DFT results

| crystal | symmetry | system | functional | remark | result |
|---|---|---|---|---|---|
| Be₅Pd | F-43m, cubic | - | DFT (r2SCAN) | - | root-mean-square Fermi velocity 4.90 10⁵ m/s |
| MoNbKO₆ | Cc, monoclinic | - | DFT (r2SCAN) | without LO-TO splitting | highest zone-center phonon frequency 962 cm⁻¹ |
| SbB₅As₄O₂₀ | I-4, tetragonal | - | r2SCAN+rVV10 | - | energy above competing phases 40 meV/atom; cohesive energy 5.30 eV/atom |
| SrRe₂O₈ (strontium perrhenate) | P4/nnc, tetragonal | - | DFT (r2SCAN) | - | formation energy -2.20 eV per atom |
| LiN | Pmmm, orthorhombic | - | DFT (r2SCAN) | - | volume 9.1 Å³ per atom |
| AuCo₂NaO₄ | P-3m1, trigonal | - | r2SCAN+U | - | formation energy -1.20 eV per atom |
| Al₃Li₅Si₂P₂ | P-4m2, tetragonal | - | hybrid DFT (HSE06) | - | net magnetic moment 0.00 μB per atom |
| NbP | P-6m2 | - | DFT-PBEsol | - | phonon-limited resistivity at 300 K along the best direction 16.23 μΩ cm; ratio of the highest to the lowest resistivity by direction 1.99 |
| PbSr₂Na₂O₅ | C2, monoclinic | - | DFT (r2SCAN) | - | computed least direct gap 2.08 eV |
| NaSrP | P-62m | - | DFT (r2SCAN) | - | electronic permittivity by r2SCAN 6.71 |
| InTh₃N | Pm-3m, cubic | - | DFT (r2SCAN) | - | volume 25.1 Å³ per atom |
| NaSbO₃ (sodium antimonate) | R-3c, rhombohedral | - | DFT (r2SCAN) | - | net magnetic moment 0.00 μB per atom |
| ScAlO₃ (scandium aluminate) | R3m, rhombohedral | - | GW (G₀W₀@r2SCAN) | - | computed band gap 7.07 eV |
| LaCN₂Cl | P2₁/m, monoclinic | - | DFT (r2SCAN) | - | density 4.43 g/cm³; energy above competing phases -48 meV/atom; cohesive energy 5.95 eV/atom |
| ZrSBr | Pmmn, orthorhombic | wavelength: 633, thickness: 10 | DFT-PBE | - | yellowness b* -10; chroma C* 17; share of sunlight that a flat surface absorbs 61 %; share of daylight that a film 10 nm thick passes 80 %; width of the hyperbolic range of photon energy 1.71 eV |
| BaZn2Al2 | I4/mmm | - | DFT (r2SCAN) | - | density 4.82 g/cm³; energy above competing phases 0 meV/atom; cohesive energy 2.71 eV/atom; states at Fermi level 0.39 per eV per atom |